First-principles data

r2SCAN meta-GGA gives Ta2GaC MAX phase (P63/mmc) (+2.4% uniaxial strain along [1-100]) an electronic density of states near the Fermi level (within about 0.2 eV) of 0.387 states/eV per atom, a strain energy of 6.407 meV per atom and a σ (uniaxial, tension positive) of 5.906 GPa.
DFT-LDA predicts that hexagonal In$_{2}$Sn (P6$_{3}$/mmc, No. 194) has an electronic density of states near the Fermi level (within about 0.2 eV) of 0.475 states/eV per atom.
HSE06 hybrid DFT gives rhombohedral Ba$_{4}$SrTe$_{5}$ (R$\bar{3}$m, No. 166) (remark: doubtful: it includes the strain energy of another functional's geometry) an E$_{f}$ of -2.02 eV per atom.
GFN1-xTB (tight binding) gives rhombohedral AlGa$_{5}$N$_{6}$ (R3, No. 146) a G$_{H}$ of 51.97 GPa, a polycrystalline Young's modulus (Hill) of 132.4 GPa, an elastic constant C$_{11}$ of 174.4 GPa, an elastic constant C$_{12}$ of 64.80 GPa, an elastic constant C$_{13}$ of 50.28 GPa and an elastic constant C$_{33}$ of 198.7 GPa.
Tersoff (force field) predicts that orthorhombic Si$_{7}$C (Amm2, No. 38) (+2.25% shear strain between [100] and [001]) has a strain energy of 2.045 meV per atom and a shearing stress of 1.715 GPa.
WC gives tetragonal YIn$_{2}$Ga$_{2}$ (I4/mmm, No. 139) a V/N of 23.2 Å³/atom.
HSE06 hybrid DFT gives rhombohedral Mg$_{2}$Cd$_{3}$SeTe$_{4}$ (R3m, No. 160) (+0.8% biaxial strain in the (10-10) plane) (remark: without LO-TO splitting) a highest phonon wavenumber at q = 0 (without LO–TO splitting) of 297 1/cm.
r2SCAN meta-GGA predicts that trigonal Al$_{2}$AsSb (P3m1, No. 156) (+1% biaxial strain in the (0001) plane, other dimensions held) has a calculated bandgap energy of 0.67 eV.